First-principles data

With harmonic transition-state theory on r2SCAN+rVV10//rev-vdW-DF2, we obtain for the reaction CH3CH2OH* → CH2CH2OH* + H* on Ru(0001) precovered with 2.5 acac per nm² (1.59 nm² cell, acac: acetylacetonate) (remark: the same calculation in rev-vdW-DF2 missed its lab check on clean surfaces' barriers; any barrier to entering the layer is left out) a log10 of the unblocked reaction probability per gas-surface encounter at 300 °C (no blocking by the layer) of -1.7. With PBE0-D3(BJ) on r2SCAN+rVV10 geometries, we obtain for one Cl2 molecule in a-SiO$_{2}$ (normal density, bond-switching model) (most stable site in a single supercell, center 2.79 Å from the nearest unperturbed host atom, shortest guest–host distance d(Cl–O) = 3.02 Å) (remark: not checked against measurements; the glass is a bond-switching model) a binding energy of the dissolved species in the host (free gas as zero, negative if bound) of -0.19 eV. With ωB97M-V/C-PCM//B3LYP-D4, we obtain for Si-H scission by HF (aq., SiH(SiH$_{3}$)$_{2}$-H cluster for Si) (1 M etchant, 6 more waters treated explicitly, associative channel) (remark: this method missed its lab check) an overall free-energy barrier ΔG‡ (25 °C, largest climb from the reactants or any earlier minimum) of 92.2 kJ/mol and a log10 k (Eyring, per bond, k in s⁻¹, 25 °C, 1 M etchant) of -3.4. Calculations on a Zn atom (with a share of the trapped electrons; neighbours O at 1.92, 2.00 and 2.16 Å; nearest metal In at 2.63 Å; 1.57 Å from the defect) at an O vacancy with one H 4.1 Å away (charge -1; as H on metal; the missing O was bonded to 2 In and 2 Zn; the metals nearest to the vacant site are Zn at 1.6 Å, In at 1.8 Å, In at 2.5 Å, In at 3.1 Å and Zn at 3.3 Å) in amorphous indium zinc oxide with an atomic In:Zn ratio of 1:1 with DFT (r2SCAN) (remark: not checked against measurements; a learned potential made the glass; metals trap two of the electrons, and in HSE06 such forms are almost never as stable as charge +1; without the cell's charged background, about 0.2 eV higher per unit of positive charge; with the core hole its sign may differ) yield a Zn 1s BE shift (initial state only) vs. mean Zn BE of the defect-free film of 0.87 eV and an initial-state ΔBE(Zn 1s) vs. the same atom without the defect of 0.73 eV. Calculations on the reaction O-H* + ZnEt2 → O-ZnEt* + C2H6 (first ligand exchange) on Si$_{0.5}$Ge$_{0.5}$(100) surface with every dimer capped by OH at Si and H at Ge, on alternating sides of the row (periodic surface cell, 1.22 nm²) with ωB97M-V//r2SCAN+rVV10 with a CCSD(T) cluster correction (remark: not checked against measurements; one random arrangement of the alloy) yield an E$_{ads}$ before reaction (negative = bound) of -0.84 eV, an energy of the separated products relative to the separated reactants of -1.43 eV, an energy of the adsorbed products relative to the separated reactants, before desorption of -1.71 eV and an energy cost of desorbing the gaseous product from the surface of 0.28 eV. With PBEsol on r2SCAN geometries, we obtain for Sc on Zr's site in Zr [P63/mmc] (remark: not checked against measurements) a solution energy of Sc relative to bulk Sc of -0.14 eV. Calculations on the Zn impurity in the coherent twin boundary (Σ3 [1$\bar{1}$0](111) symmetric tilt) of FCC Rh (on Rh sites, solute coverage 3.2 atoms/nm²) with PBEsol + Landauer transport (remark: the same calculation in r2SCAN missed its lab check on pure metals' clean boundaries; may not be converged) yield a change in specific resistance relative to the clean grain boundary of 0.184 fΩ m², a resistance–area product (RA) of 0.262 fΩ m², a mean electron reflectivity of 36.6 % and an areal Landauer conductance of 1.396 ×10¹⁵ S/m². With LAK on r2SCAN geometries, we obtain for an In atom (bonded to 6 O; 3.30 Å from the defect) at interstitial H (charge -1; as H on metal; nearest metals Ga at 1.6 Å, In at 2.9 Å, In at 3.1 Å, Zn at 3.2 Å and In at 3.3 Å) in amorphous In-Ga-Zn-O (In:Ga:Zn = 10:1:1) (remark: such values missed their lab check, which had only other elements; a learned potential made the glass; the structure isn't a minimum in HSE06; usually not the lowest form at this charge) a ¹¹⁵In quadrupole coupling C_Q (eQV_zz/h) of -216 MHz. With r2SCAN on HSE06 geometries, we obtain for substitutional strontium on the lanthanum site adjacent to substitutional yttrium on the lanthanum site in hexagonal lanthanum oxide (charge 0, spin 1/2, about C1 symmetry, nucleus: La with 7 O at 2.32 to 2.85 Å, 2.85 Å from the atom with the most spin) (remark: a lower, rearranged state exists) a net unpaired spin inside the atomic Voronoi polyhedron of 0.005 electrons. With optB86b-vdW on r2SCAN geometries, we obtain for iridium diffusion via vacancies in niobium diboride (NbB$_{2}$) [P6/mmm] (Nb-site substitutional–vacancy pair, vacancy also on the Nb site) (remark: not checked against measurements) an impurity–vacancy binding energy (positive if attractive) of 0.19 eV. With rev-vdW-DF2, we obtain for the bond-breaking step Ir(CH$_{2}$CHCH$_{2}$)(CO)$_{3}$* → Ir(CH$_{2}$CCH$_{2}$)(CO)$_{3}$* + hydrogen adatom on iridium (111) with a preadsorbed NH density of 5.6 nm⁻² (cell cross-section 1.61 nm^2) (remark: this method missed its lab check on clean surfaces' barriers; a bond is so stretched that an adsorbate may be little more than its pieces; a ligand is bound by another atom than usual; the layer rearranges into a higher form than its reference, and a lower one may exist; an adsorbed state may be short-lived; the layer has a lower arrangement that the search missed; the search may have missed a lower arrangement of the layer) a forward activation barrier from the adsorbed reactant of 0.31 eV. Calculations on substitutional iridium on the cobalt site in cobalt disilicide (CoSi$_{2}$) [Fm$\bar{3}$m] with DFT (r2SCAN) yield a q$_{Bader}$(Ir) of -2.63 e, a μ(Ir) of 0 μ_B, a relaxation volume of 8.0 Å^3 and a shortest Ir-Si interatomic distance of 2.43 Å.